Task: estimate the PBEsol result for InGa3PSb3 [P3m1] (-3% uniaxial strain along [1-100], other dimensions held).
Answer: density of states within about 0.2 eV of the Fermi level 0.098 states/eV per atom, energy relative to the unstrained cell 7.093 meV/atom and uniaxial stress, positive in tension -2.771 GPa

Q: What does AM05 give for L12 FePt3 [Pm-3m] (+3% uniaxial strain along [110]) (remark: not the ground state)?
A: The density of states within about 0.2 eV of the Fermi level is 1.213 states/eV per atom, the mean Fermi velocity is 2.909 10⁵ m/s, the spin polarisation near the Fermi level is -43.60 % and the largest spin moment on one atom is 3.242 μB.
Experimentally, unstrained FePt3 (Cu3Au type, Pm-3m) has an ordered moment of 3.3 μB (for Fe, atomically ordered, neutron diffraction).

Task: estimate the rVV10 result for monoclinic Nb3S5Te [Cm].
Answer: density of states within about 0.2 eV of the Fermi level 0.988 states/eV per atom

Task: estimate the HISS result for tetragonal Sc2CoIn [P4/mmm] (-1.5% biaxial strain in the (100) plane, other dimensions held).
Answer: density of states within about 0.2 eV of the Fermi level 0.324 states/eV per atom, spin polarisation near the Fermi level 5.05 %, largest spin moment on one atom 1.828 μB, energy relative to the unstrained cell 5.046 meV/atom and mean in-plane stress, positive in tension -2.968 GPa

Task: estimate the HSE06 result for monoclinic Lu2CuAl3 [Cm].
Answer: density of states within about 0.2 eV of the Fermi level 0.488 states/eV per atom, shear modulus (Hill average) 54.49 GPa, Young's modulus (Hill average) 134.0 GPa, Poisson's ratio (Hill average) 0.230, longitudinal speed of sound in a polycrystal 4.702 km/s and transverse speed of sound in a polycrystal 2.786 km/s

Q: What does PBEsol give for cubic WRh7 [Fm-3m]?
A: The density of states within about 0.2 eV of the Fermi level is 0.908 states/eV per atom, the shear modulus (Hill average) is 177.7 GPa, the Young's modulus (Hill average) is 446.8 GPa, the elastic constant C11 is 483.8 GPa, the elastic constant C12 is 218.8 GPa and the elastic constant C44 is 216.2 GPa.

Task: estimate the MS1 result for TiSb2 [I4/mmm].
Answer: density of states within about 0.2 eV of the Fermi level 0.610 states/eV per atom and mean Fermi velocity 5.529 10⁵ m/s

Q: What does LDA give for Sc4As3Te [Cmmm]?
A: The density of states within about 0.2 eV of the Fermi level is 0.300 states/eV per atom.

Q: What does TM give for trigonal Zr2S3Te [P3m1] (-1% biaxial strain in the (0001) plane)?
A: The density of states within about 0.2 eV of the Fermi level is 0.246 states/eV per atom.

Task: estimate the HSE06 result for CaC2-type yttrium dicarbide (-1% biaxial strain in the (001) plane).
Answer: density of states within about 0.2 eV of the Fermi level 0.221 states/eV per atom, mean Fermi velocity 10.64 10⁵ m/s, energy relative to the unstrained cell 2.375 meV/atom and mean in-plane stress, positive in tension -2.770 GPa

Task: estimate the MS0 result for hexagonal SnPt3Ge2 [P6/mmm] (remark: doubtful).
Answer: density of states within about 0.2 eV of the Fermi level 0.663 states/eV per atom

Q: What does SCAN+rVV10 give for rhombohedral Pd5Ge [R32] (on the lattice of Pd5Sn)?
A: The density of states within about 0.2 eV of the Fermi level is 0.772 states/eV per atom.

Task: estimate the r2SCAN result for tetragonal HfPdZn4 [P4/mmm].
Answer: density of states within about 0.2 eV of the Fermi level 0.429 states/eV per atom, Drude plasma energy (mean over directions) 5.590 eV, Drude plasma energy (in the basal plane) 6.144 eV, Drude plasma energy (along c) 4.271 eV, resistivity times mean free path, ρλ (mean over directions) 10.72 10⁻¹⁶ Ω m² and resistivity times mean free path, ρλ (in the basal plane) 8.910 10⁻¹⁶ Ω m²

Task: estimate the r2SCAN result for BaCu2AsP [I4mm].
Answer: density of states within about 0.2 eV of the Fermi level 0.496 states/eV per atom, Drude plasma energy (mean over directions) 4.461 eV, Drude plasma energy (in the basal plane) 4.822 eV, Drude plasma energy (along c) 3.632 eV, resistivity times mean free path, ρλ (mean over directions) 14.02 10⁻¹⁶ Ω m² and resistivity times mean free path, ρλ (in the basal plane) 12.00 10⁻¹⁶ Ω m²

Q: What does GAM give for Zr2ZnAl3 [R-3m]?
A: The density of states within about 0.2 eV of the Fermi level is 0.465 states/eV per atom.

Q: What does PBEsol give for rhombohedral Hf2GaN [R3m] (at 2.5 GPa)?
A: The density of states within about 0.2 eV of the Fermi level is 0.333 states/eV per atom, the mean Fermi velocity is 5.247 10⁵ m/s, the Drude plasma energy (mean over directions) is 4.246 eV, the Drude plasma energy (in the basal plane) is 4.657 eV, the Drude plasma energy (along c) is 3.275 eV and the resistivity times mean free path, ρλ (mean over directions) is 15.91 10⁻¹⁶ Ω m².

Q: What does r2SCAN-L give for tetragonal Ir2ZnAl [P4/mmm]?
A: The density of states within about 0.2 eV of the Fermi level is 0.215 states/eV per atom.

Q: What does r2SCAN give for tetragonal V4PtZn [P4/mmm]?
A: The density of states within about 0.2 eV of the Fermi level is 0.921 states/eV per atom.

Task: estimate the LDA result for tetragonal HfNi2Si2 [I4/mmm].
Answer: density of states within about 0.2 eV of the Fermi level 0.509 states/eV per atom

Task: estimate the r2SCAN+SOC result for Pt5Au [P4/mmm].
Answer: density of states within about 0.2 eV of the Fermi level 1.228 states/eV per atom

Q: What does PBEsol give for orthorhombic Hf2AlN3 [Immm] (on the lattice of Hf2ZrN3)?
A: The density of states within about 0.2 eV of the Fermi level is 0.270 states/eV per atom.

Q: What does PBEsol give for tetragonal Y2HfN3 [I4/mmm]?
A: The density of states within about 0.2 eV of the Fermi level is 0.180 states/eV per atom, the shear modulus (Hill average) is 148.6 GPa, the Young's modulus (Hill average) is 357.3 GPa, the elastic constant C11 is 390.3 GPa, the elastic constant C12 is 127.5 GPa and the elastic constant C13 is 84.16 GPa.

Q: What does PBEsol give for tetragonal TaTiW4Mo2 [P-4m2]?
A: The density of states within about 0.2 eV of the Fermi level is 0.556 states/eV per atom, the shear modulus (Hill average) is 113.5 GPa, the Young's modulus (Hill average) is 298.8 GPa, the elastic constant C11 is 414.8 GPa, the elastic constant C12 is 217.4 GPa and the elastic constant C13 is 181.3 GPa.

Task: estimate the optB88-vdW result for SrAg5 [P6/mmm] (-3% biaxial strain in the (11-20) plane).
Answer: density of states within about 0.2 eV of the Fermi level 0.402 states/eV per atom, energy relative to the unstrained cell 12.14 meV/atom and mean in-plane stress, positive in tension -3.108 GPa